Simulation summary

When Ta3AuZn2 in P4/mmm is calculated with r²SCAN-L, the calculated band gap is 0.00 eV.
We ran WC on Sc2RuIn in P4/mmm (remark: doubtful) and found that its mean Fermi velocity is 5.397 10⁵ m/s.
When BaMnP in P4/nmm is calculated with DFT-r2SCAN, the magnetic moment is 0.65 μB/atom.
We ran PET-MAD-S 1.6 (machine-learned potential) on La2Rh2Ag in P2/m (+2.4% biaxial strain in the (001) plane) and found that its volume is 24.0 Å³/atom.